Calculated properties

With r²SCAN, we obtain for CaCu2Ge2 (I4/mmm) a resistivity at 300 K (a) of 12 μΩ cm and a resistivity at 300 K (c) of 7.3 μΩ cm. Experiment gives B4Y (P4/mbm) a resistivity of 28.5 μΩ cm (single crystal, in the basal plane, 293 K) and a resistivity of 27 μΩ cm (single crystal, along c, 298 K, before annealing). With r²SCAN, we obtain for B₄Y (P4/mbm) a resistivity at 300 K (a) of 24 μΩ cm and a resistivity at 300 K (c) of 13 μΩ cm. With PBEsol+SOC, we obtain for La₃N₆Ta₂ (I4/mmm) a resistivity at 300 K (a) of 52 μΩ cm and a resistivity at 300 K (c) of 2900 μΩ cm. With r²SCAN, we obtain for BNi₄Tb (P6/mmm) a resistivity at 300 K (a) of 30 μΩ cm and a resistivity at 300 K (c) of 10 μΩ cm. Calculations on AuMg₂Sr (Cmcm) with r²SCAN yield a resistivity at 300 K (a) of 14 μΩ cm, a resistivity at 300 K (b) of 24 μΩ cm and a resistivity at 300 K (c) of 18 μΩ cm. With PBEsol, we obtain for CuEuGa₃ (I4mm) a resistivity at 300 K (a) of 19 μΩ cm and a resistivity at 300 K (c) of 18 μΩ cm. Calculations on Mo₂Nb₂W₃ (R3̄m) with r²SCAN yield a resistivity at 300 K (a) of 5.2 μΩ cm and a resistivity at 300 K (c) of 6.2 μΩ cm. Calculations on AgBa (Pnma) with r²SCAN yield a resistivity at 300 K (a) of 60 μΩ cm, a resistivity at 300 K (b) of 41 μΩ cm and a resistivity at 300 K (c) of 56 μΩ cm. Calculations on BiSbY₂ (R3̄m) with r²SCAN yield a resistivity at 300 K (a) of 26 μΩ cm and a resistivity at 300 K (c) of 26 μΩ cm. Calculations on TaW (Cmmm) with r²SCAN yield a resistivity at 300 K (a) of 7.7 μΩ cm, a resistivity at 300 K (b) of 7.5 μΩ cm and a resistivity at 300 K (c) of 7.5 μΩ cm. With r²SCAN, we obtain for Ge₄Pd₄Sr₃ (Immm) a resistivity at 300 K (a) of 28 μΩ cm, a resistivity at 300 K (b) of 43 μΩ cm and a resistivity at 300 K (c) of 86 μΩ cm. With PBEsol+SOC, we obtain for Pd5SnSi (P4/mmm) a resistivity at 300 K (a) of 14 μΩ cm and a resistivity at 300 K (c) of 10 μΩ cm. With r²SCAN, we obtain for Al₂C₃Ti₅ (R3̄m) a resistivity at 300 K (a) of 11 μΩ cm and a resistivity at 300 K (c) of 79 μΩ cm. Calculations on BaOSb₂Sc₂ (P4/mmm) with r²SCAN yield a resistivity at 300 K (a) of 100 μΩ cm and a resistivity at 300 K (c) of 30 μΩ cm. Calculations on N₂OTi₆ (P3̄1m) with r²SCAN yield a resistivity at 300 K (a) of 62 μΩ cm and a resistivity at 300 K (c) of 35 μΩ cm. When Al3Ni (Pnma) is measured, the resistivity is 28.8 μΩ cm. Calculations on Al₃Ni (Pnma) with r²SCAN yield a resistivity at 300 K (a) of 15 μΩ cm, a resistivity at 300 K (b) of 12 μΩ cm and a resistivity at 300 K (c) of 15 μΩ cm.